First-principles data

crystal, symmetry, system, theory, remark, E_form [eV]
TiRhCo₄, "F4̄3m, #216", "neutral Rh vacancy, 24 atoms per supercell, pure elements as reference", optPBE-vdW, doubtful, 2.59
Sn₃Ge₃Se₂Te₄, "P1, #1", "neutral native Se interstitial, 24 atoms per supercell, pure elements as reference", r2SCAN+rVV10, -, 1.69
RuNiCu4Al6, P4mm, "neutral Ru-on-Cu antisite (site 2 of 4), 48-atom cell, from the pure elements", r2SCAN, -, -1.89
YSc₄InN₆, "Pm, #6", "neutral N vacancy (next to 2 In, 3 Sc and 1 Y), 24 atoms per supercell, pure elements as reference", LAK, doubtful: it includes the strain energy of another functional's geometry, 3.04
YbRu₂P₂, "I4/mmm, #139", "neutral P vacancy, 25 atoms per supercell, pure elements as reference", SevenNet-l3i5 (machine-learned potential), -, 3.83
TiMnIr₂Co₂Al₂, "P4̄m2, #115", "neutral Ti-on-Al antisite (site 2 of 2), 32 atoms per supercell, pure elements as reference", PBEsol, -, 0.52
barium zincate, "Cmcm, #63", "neutral Zn vacancy, 32 atoms per supercell, pure elements as reference", r2SCAN, -, 4.87
HMnNiO₃, "Cmc2₁, #36", "neutral Ni vacancy, 24 atoms per supercell, pure elements as reference", HSE06, doubtful: it includes the strain energy of another functional's geometry, 5.14
HfSnS₂Te₂, "P3m1, #156", "neutral Te-on-S antisite (site 1 of 4), 36 atoms per supercell, pure elements as reference", HSE06+D3(BJ), doubtful: it includes the strain energy of another functional's geometry, 0.94
Mg₃Ru, "I4/mmm, #139", "neutral Ru vacancy, Ru-rich environment, 32 atoms per supercell", HSE06, doubtful: it includes the strain energy of another functional's geometry, 0.40
Y3Sc2InN6, P4mm, "neutral Y-on-In antisite, 48-atom cell, from the pure elements", LDA, doubtful: it includes the strain energy of another functional's geometry, -4.47
Ti₂CrRh, "P4/mmm, #123", "neutral Ti-on-Rh antisite, 32 atoms per supercell, pure elements as reference", HSE06, doubtful: it includes the strain energy of another functional's geometry, 2.69
Y₂IrPd₃Ga₄, "P4̄m2, #115", "neutral Pd vacancy (4-fold site), 30 atoms per supercell, pure elements as reference", MACE-MPA-0 (machine-learned potential), -, 1.12
MgCd₂Se₃, "Cm, #8", "neutral native Mg interstitial, 24 atoms per supercell, pure elements as reference", r2SCAN, -, 1.45
Ta₄SiC₂, "Cmcm, #63", "neutral Ta vacancy (4-fold site), 42 atoms per supercell, pure elements as reference", r2SCAN, -, 3.58
Tl₂SeBr₆, "I4/m, #87", "neutral Se vacancy, 36 atoms per supercell, pure elements as reference", PBEsol, -, 2.41
InGa₇As₂Sb₆, "P1, #1", "neutral Ga vacancy (site 6 of 7), 32 atoms per supercell, pure elements as reference", HSE06, doubtful: it includes the strain energy of another functional's geometry, 3.27
ordered Sn₀.₁₂₅Ge₀.₆₂₅Si₀.₂₅, "Pm, #6", "neutral Ge-on-Sn antisite, 32 atoms per supercell, pure elements as reference", PBEsol, -, -0.32
Y2Sc3In3N8, P-4m2, "neutral Y-on-In antisite (site 3 of 3), 32-atom cell, from the pure elements", HSE06, -, -4.30
InGa₃N₂As₂, "Pm, #6", "neutral As vacancy (next to 4 Ga), 32 atoms per supercell, pure elements as reference", PET-OMat-S (machine-learned potential), -, 0.79
Mg3Hf2, R-3m, "neutral Mg interstitial, 35-atom cell, Mg-rich", r2SCAN, -, 2.58
Cu2InSe2S, Cc, "neutral Se vacancy (next to 3 Cu and 1 In), 36-atom cell, from the pure elements", r2SCAN+D3(BJ), -, 2.31
TaMo₂, "I4/mmm, #139", "neutral Ta vacancy, Ta-rich environment, 27 atoms per supercell", TPSS, doubtful: it includes the strain energy of another functional's geometry, 5.16
KBiSSe, "R3m, #160", "neutral Se vacancy, 28 atoms per supercell, pure elements as reference", MACE-MPA-0 (machine-learned potential), doubtful, 2.17
Sr2Zn3InAl4, P-4m2, "neutral Al vacancy (site 3 of 3), 30-atom cell, from the pure elements", PET-OMat-S (machine-learned potential), -, 0.47
Ge₃Si₄C₃, "Cm, #8", "neutral Si vacancy (next to 3 Ge and 1 Si), 30 atoms per supercell, pure elements as reference", r2SCAN, -, 0.99
CsCr₅Se₈, "C2/m, #12", "neutral Cr vacancy (site 3 of 3), 28 atoms per supercell, pure elements as reference", r2SCAN, -, 3.42
YPt2Zn, P4/mmm, "neutral Pt vacancy, 32-atom cell, from the pure elements", r2SCAN+SOC, -, 1.66
ScMnPt2, P4/mmm, "neutral Sc vacancy, 32-atom cell, from the pure elements", PBEsol, -, 3.53
In₈N₅As₃, "P3m1, #156", "neutral N vacancy (site 1 of 5), 48 atoms per supercell, pure elements as reference", PET-OMat-S (machine-learned potential), -, 0.18
ordered InP₀.₅As₀.₅, "Pmm2, #25", "neutral In vacancy (site 1 of 5), 32 atoms per supercell, pure elements as reference", r2SCAN, doubtful, 3.80
Pd₂Te₃, "P3̄m1, #164", "neutral Pd vacancy (7-fold site), Te-rich environment, 30 atoms per supercell", r2SCAN, -, 0.29